According to r2SCAN+rVV10//rev-vdW-DF2, the surface reaction of acac ligands with adsorbed N2H4 to adsorbed Hacac and NH2NH on Ru(0001) (Hacac: acetylacetone (enol), acac: acetylacetonate) (remark: the same calculation in rev-vdW-DF2 missed its lab check; close to its periodic image, so may depend on the cell's size; a lower minimum lies just before the saddle) has an activation barrier from the separately adsorbed reactants of 0.23 eV.